First-principles data

* PbSb2O3S3 in Cm, neutral O-site vacancy (site 1 of 2), 27-atom supercell, referenced to the pure elements: PBEsol defect formation energy 2.7 eV
* zinc oxide (ZnO), neutral Zn-site vacancy, 36-site supercell, μ_O at the O-rich limit: PBEsol defect formation energy 2.5 eV
* WIrO4 in Cmmm, neutral O vacancy (next to 2 Ir and 1 W), 24-atom cell, from the pure elements: PBE (remark: doubtful: it includes the strain energy of another functional's geometry) defect formation energy 3.6 eV
* ordered Mg0.8Zn0.2O in R-3m, neutral Mg-site vacancy (site 1 of 2), 40-atom supercell, referenced to the pure elements: PBE defect formation energy 8.1 eV
* ordered WS1.25Te0.75 in Pm, neutral Te-site vacancy (site 1 of 3), 24-atom supercell, referenced to the pure elements: LDA (remark: doubtful: it includes the strain energy of another functional's geometry) defect formation energy 2.3 eV
* Ge3Sn2SiN8 in R-3m, neutral N-site vacancy (next to 2 Ge, 1 Si and 1 Sn), 28-atom supercell, referenced to the pure elements: PBEsol+D3(BJ) (remark: doubtful: it includes the strain energy of another functional's geometry) defect formation energy 2.1 eV
* zirconium (Zr) in Fm-3m, neutral H at an interstitial site, 27-atom supercell, referenced to the pure elements: PBE (remark: doubtful: it includes the strain energy of another functional's geometry) defect formation energy -0.7 eV
* Sr3P4 in P1, neutral Sr vacancy (site 2 of 2), 28-atom cell, P-rich: PBEsol defect formation energy 2.0 eV
* potassium chromite (KCrO2) in C2/m, neutral K-site vacancy, 32-atom supercell, referenced to the pure elements: r2SCAN defect formation energy 1.3 eV
* LaYPd5Zn5 in P3m1, neutral Pd vacancy (next to 6 Pd and 2 Zn), 36-atom cell, from the pure elements: PET-OMAD-S (machine-learned potential) defect formation energy 1.6 eV
* FeNiB2 in Amm2, neutral Fe-on-Ni antisite, 24-atom cell, from the pure elements: MACE-MPA-0 (machine-learned potential) defect formation energy -0.5 eV
* Hg3Cd2MgTe6 in P3m1, neutral Te-site vacancy (next to 3 Hg and 1 Mg), 36-atom supercell, referenced to the pure elements: r2SCAN defect formation energy 1.4 eV
* HfZr2N3 in P21/m, neutral N vacancy (next to 2 Hf and 4 Zr), 24-atom cell, from the pure elements: PBEsol defect formation energy 3.6 eV
* CuSrP in P6_3/mmc, neutral P-site vacancy, 24-atom supercell, referenced to the pure elements: PBEsol defect formation energy 3.7 eV
* Fe4ScY in F-43m, neutral Y-site vacancy, 24-atom supercell, referenced to the pure elements: PBE (remark: doubtful: it includes the strain energy of another functional's geometry) defect formation energy 2.5 eV
* ordered Hf0.8Zr0.2N in I4/m, neutral N-site vacancy (next to 5 Hf and 1 Zr), 30-atom supercell, referenced to the pure elements: PBEsol defect formation energy 3.6 eV
* CoNiSi4 in R-3m, neutral Ni antisite on the Co site, 24-atom supercell, referenced to the pure elements: LDA (remark: doubtful: it includes the strain energy of another functional's geometry) defect formation energy 0.4 eV
* B5NP4 in Cm, neutral B vacancy (site 3 of 5), 30-atom cell, from the pure elements: PET-OMat-S (machine-learned potential) defect formation energy 1.5 eV
* 2H-Si0.5Ge0.5, neutral Si antisite on the Ge site, 36-site supercell, μ_Si at the Si-rich limit: r2SCAN defect formation energy 0.0 eV
* Sn2Si4C3Ge3 in P3m1, neutral Sn-on-Ge antisite (site 2 of 3), 36-atom cell, from the pure elements: PBEsol defect formation energy 1.1 eV
* titanium dioxide (TiO2) in Fd-3m, neutral Ti-site vacancy, 24-site supercell, μ_O at the O-rich limit: LDA (remark: doubtful: it includes the strain energy of another functional's geometry) defect formation energy 8.8 eV
* SnGeSi6 in P-42m, neutral Si-on-Ge antisite, 32-atom cell, from the pure elements: PET-OMat-S (machine-learned potential) defect formation energy 0.0 eV
* AlGaTi in I4_1md, neutral Ti-site vacancy (next to 6 Al, 4 Ga and 2 Ti), 24-atom supercell, referenced to the pure elements: SevenNet-l3i5 (machine-learned potential) defect formation energy 1.8 eV
* MoTiN2 in Pmm2, neutral Mo antisite on the Ti site, 32-atom supercell, referenced to the pure elements: LDA (remark: doubtful: it includes the strain energy of another functional's geometry) defect formation energy 2.3 eV
* beryllium bromide (BeBr2) in Ibam, neutral Br-site vacancy, 30-site supercell, μ_Be at the Be-rich limit: SevenNet-0+D3(BJ) (machine-learned potential) defect formation energy 0.7 eV
* ordered Al1.5Ga0.5O3 in R3, neutral Al-site vacancy (site 3 of 3), 40-atom supercell, referenced to the pure elements: PBEsol defect formation energy 12.3 eV
* NbTa2CN2 in P1, neutral Nb-site vacancy, 36-atom supercell, referenced to the pure elements: SevenNet-l3i5 (machine-learned potential) defect formation energy 4.5 eV
* Au5Ga in R32, neutral Ga vacancy, 24-atom cell, Ga-rich: SevenNet-0 (machine-learned potential) (remark: doubtful: it relaxed to a cell whose proportions differ from the given one's by over 8%) defect formation energy 0.6 eV
* Si2CGe in Pmn2_1, neutral Si-site vacancy (4-fold site), 32-atom supercell, referenced to the pure elements: PBE defect formation energy -0.9 eV
* Mg2Zn2SiGeS8 in C2/m, neutral S vacancy (next to 1 Mg, 1 Si and 2 Zn), 28-atom cell, from the pure elements: PBEsol defect formation energy 1.2 eV
* Zn3Mg2S4Se in Cm, neutral Mg-site vacancy (next to 4 S), 30-atom supercell, referenced to the pure elements: SevenNet-l3i5 (machine-learned potential) defect formation energy 5.4 eV
* Al2NP in R3m, neutral N interstitial, -1.5% biaxial strain in the (0001) plane of the ordered structure, 28-atom supercell, referenced to the pure elements: SevenNet-0 (machine-learned potential) defect formation energy 0.2 eV